r²SCAN gives La6TeO12 (No. 148) a highest phonon frequency of 658 cm-1, a mean phonon frequency of 292 cm-1, a Debye temperature of the mean phonon frequency of 561 K, a widest phonon gap of 26 cm-1, a zero point energy of 54.4 meV/atom and an isochoric specific heat at 298 K of 0.340 J/(g K).